Calculated properties

rev-vdW-DF2 predicts that Nb in place of one Ru atom 4.4 Å below the Ru(10-11) surface (remark: this method missed its lab check on pure metals) has a reaction energy ΔE for host + Nb(s) → Nb-substituted host + Ru(s) of -0.60 eV. hybrid DFT (HSE06) predicts that the P–Mg complex (PSi–MgSi) in 4H-SiC [P6₃mc, #186] (4H polytype, charge +1, spin 1, on the quasi-cubic site of Si and the quasi-cubic site of Si, about C1 symmetry, nucleus: Si with 4 C at 1.85 to 1.88 Å, 1.85 Å from the atom with the most spin) (remark: the isotropic part lacks core polarization) has a weakest principal silicon-29 hyperfine coupling of 15.2 MHz, a median-magnitude eigenvalue of A(²⁹Si) of 16.2 MHz and a ²⁹Si A-tensor eigenvalue of greatest magnitude of 16.9 MHz. r2SCAN on HSE06 geometries predicts that the Zn–Li complex (ZnGa–LiZn) in InGaZnO₄ [P2/m, #10] (Ga and Zn ordered in rows, charge -1, spin 1/2, about C1 symmetry, nucleus: Li with 4 O at 1.95 to 1.99 Å, part of the defect, 1.95 Å from the atom with the most spin) has an a_iso(⁷Li) of -3.39 MHz, a dipolar HFCC A_dip of ⁷Li (A∥ = A_iso + 2A_dip) of 2.65 MHz, a CQ(⁷Li) of -0.06 MHz and an atomic spin population (Voronoi partitioning) of -0.006 electrons. r2SCAN+rVV10 gives a substrate-free film of 2 cation layers cut parallel to (100) from crystalline SnO₂ of the α-PbO₂ structure type (Pbcn) (indices based on a 4.7 × 5.7 × 5.2 Å unit cell, bare surfaces) (remark: not checked against measurements) a mean cation–anion bond length in cation layer 1 (numbered from the surface, average of the two faces) of 2.013 Å. rev-vdW-DF2 gives the band of the rock of CH3 bonded to C (the lower in wavenumber of 2 such; 2 modes per cell) at the reacting site after the step O-H* + Hf(MeCp)2Me(OMe) → O-Hf(MeCp)2Me* + MeOH on SiO₂(101) (α-cristobalite, 4.9 single silanols/nm²) (computational cell 1.6 nm² in area) (remark: not checked against measurements; the product may have lower forms) an integrated IR absorption intensity per cell, polarised along the surface normal of 2.1 km/mol. RPBE at r2SCAN's lattice gives the Cu–Si complex (Cuᵢ–Si(Hf)) in m-HfO₂ (charge +2, C1 symmetry, local vibrational mode: the only one, mainly a stretch of O-Si) (remark: its lab check passed, but had no case like this; may lie within the host's longitudinal optical band) a harmonic vibrational wavenumber of 828 cm⁻¹. rev-vdW-DF2 gives an ordered monolayer of the phosphonic acid C6H7O3P (R-PO(OH)2 → RPO3H* + H*, R = phenyl, H* on a surface anion) on bare tetragonal SrTiO3(001), SrO-ended (remark: not checked against measurements; a small difference, which magnifies errors; at one density or more, protons moved, so the layer isn't quite the equation's product; at one density or more, includes a rearrangement of the surface) a ΔE_rxn per additional molecule for a coverage change from 2.20 to 3.30 nm⁻² (exothermic if negative) of -2.2 eV. transition-state theory on r2SCAN+rVV10 gives the etch step (*O)Si(OH)3 + H2O(g) → *OH + Si(OH)4(g) (H2O breaking the last Si-O back bond; once the site has reacted with 2 H2O) on amorphous Si₂N₂O with surface concentrations [NH₂] = 1.7 nm⁻², [OH] = 3.4 nm⁻² and [NH] = 3.4 nm⁻² (four-coordinate Si site, Si-O = 1.62/1.62/1.63/1.63 Å in the initial state, 1.62 Å bond dissociates, 1.18 nm² periodic cell) (remark: this method missed its lab check on barriers; its edge-sharing tetrahedra may be unusually reactive; one patch of a glass that a learned potential made; one site of one small amorphous model; the surface is metastable, as it has a lower form) a log₁₀[r(1 Torr, 25 °C)/s⁻¹] for reaction from the gas phase (r per free site) of -13.9, a log₁₀[r(1 Torr, 250 °C)/s⁻¹] for reaction from the gas phase (r per free site) of -7.4, a log₁₀[r(1 Torr, 600 °C)/s⁻¹] for reaction from the gas phase (r per free site) of -3.8, a log10 of the forward rate constant (s⁻¹) at 25 °C, starting from the adsorbed reactant of -12.3, a log10 of the forward rate constant (s⁻¹) at 250 °C, starting from the adsorbed reactant of -2.0 and a log10 of the forward rate constant (s⁻¹) at 600 °C, starting from the adsorbed reactant of 3.5. DFT (r2SCAN) gives an O atom (bonded to 3 In; 3.89 Å from the defect) at interstitial H (charge -1; as a hydroxyl; nearest metals Zn at 2.4 Å, In at 2.6 Å, In at 2.9 Å, In at 3.0 Å and In at 3.0 Å) in amorphous InZnO_x (In/Zn = 5/1) (remark: such values missed their lab check; a learned potential made the glass; the structure isn't a minimum in HSE06; it may ionize in a larger cell; metals trap two of the electrons, and in HSE06 such forms are almost never as stable as charge +1; includes a lasting rearrangement of the glass) a ¹⁷O QCC (C_Q) of 4.80 MHz and a ηQ of 0.54. hybrid DFT (HSE06) gives B on N's site next to N on B's site in h-BN [P63/mmc] (at the measured lattice, charge -1, spin 1/2, about C1 symmetry, nucleus: B with 3 N at 1.41 to 1.43 Å, 2.37 Å from the atom with the most spin) (remark: this charge is never the stable one; in a test radical the isotropic part was over 25% off the all-electron value) an a_iso(¹¹B) of 2.61 MHz and a ¹¹B anisotropic hyperfine constant b (A∥ = a + 2b) of 2.05 MHz. r2SCAN+rVV10 predicts that the band of the antisymmetric Ge-Cl stretch of Cl bonded to Ge (2 modes per cell) at the reacting site after the step GeCl4(g) → GeCl3* + Cl* (at two bonded surface atoms (bare Si and bare Si)) on otherwise H-covered Si(110) (1.3 nm² cell) (remark: not checked against measurements; the product may have lower forms) has an integrated IR absorption intensity per cell, polarised along the surface normal of 3.8 km/mol. hybrid DFT (HSE06) predicts that a Re-on-Hf substitution (ReHf) in HfSiO₄ [I4₁/amd, #141] (remark: spin-orbit coupling matters here, and is left out; less sure for a partly filled d or f shell; the host's gap may be too narrow) has an acceptor ionization energy (0/1-) of 4.67 eV, a transition level ε(0/1-) measured down from the CBM of 2.58 eV, a transition level ε(1-/2-) measured from the VBM of 6.28 eV and a transition level ε(1-/2-) measured down from the CBM of 0.96 eV. optB88-vdW//rev-vdW-DF2 gives the dissociation step *RuCl(CO)₃ → *RuCl(CO)₂ + *CO on the (110) facet of RuAl terminated by both Al and Ru (remark: this method puts whole depositions too far uphill) a reaction energy at infinite separation of the adsorbed species of -0.15 eV. r2SCAN+rVV10 with HSE06 band edges gives Bi at the Al position in ordered AlSb0.5As0.5 [P-4m2, No. 115] (alloy with ordered site occupancies, growth conditions best suited to forming the defect, μ_Bi − μ_Bi(elemental) = 0 eV, μ_Al − μ_Al(elemental) = -0.45 eV) (remark: not checked against measurements) a formation energy in the +2 charge state with the Fermi level at the valence band maximum of 0.81 eV, a formation energy in the +1 charge state with the Fermi level at the valence band maximum of 0.94 eV, a formation energy in the 0 charge state with the Fermi level at the valence band maximum of 1.54 eV and a formation energy with the Fermi level at midgap of 1.54 eV. ωB97M-V/SMD//B3LYP-D4 predicts that the aqueous cleavage of the Ge-Si bond of GeH(SiH3)(OH)-SiH3 (a cluster model of SiGe) by acid hydrolysis with H3O⁺ (3 further explicit waters, etchant at 1 mol/L, direct path with no adduct) (remark: this method missed its lab check; probably too high, as the hydronium must stay beside the bond) has a relative Gibbs energy of the pre-reactive complex (25 °C, separated reactants as zero) of 20.6 kJ mol⁻¹ and a Gibbs energy ΔG of the post-reactive complex relative to the reactants at infinite separation (25 °C) of 7.6 kJ mol⁻¹. r2SCAN+rVV10 + harmonic transition-state theory on rescaled rev-vdW-DF2 geometries and vibrations predicts that inward diffusion of Cl at the Sc-terminated ScSi(010) surface (axes c < a < b, 1.7 Cl atoms/nm², from its most stable site on the surface to that 2.15 to 4.3 Å deep) (remark: not checked against measurements; the saddle leads to a state with a displaced host atom) has a log10 of the rate coefficient in 1/s at 200 °C of -53.5, a log10 of the rate coefficient in 1/s at 300 °C of -42.0 and a log10 of the rate coefficient in 1/s at 400 °C of -34.0. r2SCAN on r2SCAN+rVV10 geometries predicts that one H2O molecule in amorphous ZrSiO4 (at one cell's lowest site, centred 2.42 Å from the nearest atom of the undisturbed glass, closest contact H to O 1.60 Å) (remark: not checked against measurements; a learned potential made the glass; bonds of the glass change; for the intact gas, which may also react with the glass) has an E(host + dissolved gas) − E(host) − E(free gas) of -1.06 eV. DFT (r2SCAN) predicts that the Σ5 (210)[001] symmetric tilt grain boundary in CsCl-type NiAl (tension normal to the boundary at 0 K, lateral lattice fixed, 88-site bicrystal, minimum width 5.7 Å, boundary spacing 14 Å, 450 eV cutoff) has an average transverse stress at the maximum normal stress, tensile positive of 11.3 GPa and a boundary shear stress at the highest normal stress of 0.0 GPa. r2SCAN-D4/SMD//B3LYP-D4 predicts that the Si–N scission reaction between F⁻ and a water-solvated silicon nitride cluster (Si(OH)₃-NHSiH₃) (associative attack at 1 molar etchant, with 6 more water molecules included explicitly) (remark: this method missed its lab check; the change with temperature is unreliable; ωB97M-V's Si-N barriers are far below those from measured etch rates) has a log10 of the pseudo-first-order Eyring rate constant per bond in s⁻¹ at 80 °C and 1 mol/L etchant of 6.0. r2SCAN with semicore states predicts that an O atom (bonded to 2 In and 1 Zn at 1.97 to 2.07 Å) in amorphous InZnO_x (In/Zn = 1/2) (pristine structure from quench run 3) (remark: such values missed their lab check; a learned potential made the glass) has a ¹⁷O QCC (C_Q) of 1.84 MHz. r2SCAN+rVV10 predicts that the etch step (*Ge)(*GeF)2GeF + HCl(g) → (*Ge)(*GeF)GeClF + *GeHF (HCl breaking the Ge-Ge chain bond) on (110)-oriented germanium in which every top surface atom carries one F atom (simulation box with 1.36 nm² in-plane area) (remark: not checked against measurements) has a reactant adsorption energy (negative if bound) of -0.35 eV and a product energy minus the sum of the isolated reactant energies of 0.32 eV. LDA on r2SCAN+rVV10 geometries predicts that ferroelectric t-PbTiO₃(001) (P4mm) between (001)-oriented silver plates with no voltage across them (film: 16 cation layers, terminations: TiO₂ (bottom) and PbO (top), electrodes: fcc Ag strained to the film, model: abrupt single-domain, polarization: up, spontaneously reversed from down) (remark: the same calculation in HSE06 missed its lab check; the electrode is strained by up to 5.0%; sensitive to the k-mesh; a band edge is near the Fermi level in r2SCAN+rVV10, so carriers may spill into the film) has an electron Schottky barrier height with polarization pointing away from the interface of 0.85 eV, an electron injection barrier at the electrode to which the polarization points of 0.03 eV, a p-type SBH (polarization away from the interface) of 0.74 eV and a hole barrier height for polarization directed toward the interface of 1.56 eV. r2SCAN+rVV10 gives the removal of one surface atom as AlF3(g) on AlN (101̄0) slab with every top Al bonded to one NH₂ and every top N to one H, plus 6.5 adsorbed HF per nm² (periodic surface cell, 0.93 nm² in area) (remark: not checked against measurements; an upper bound) a removal energy at the easiest site found, with any ligands taken from the surface of 4.79 eV. PBEsol on r2SCAN+rVV10 geometries predicts that a short-circuited VN(001)/wurtzite Al₀.₆₇Sc₀.₃₃N(0001)/VN(001) capacitor (single-domain film of 8 cation layers, zigzag-chain ordering of the minority cation, abrupt interfaces, rocksalt VN coherently strained to the film) (remark: not checked against measurements; sensitive to spin) has an out-of-plane electric field in the film (negative when opposite to the polarization) of -3.8 MV/cm.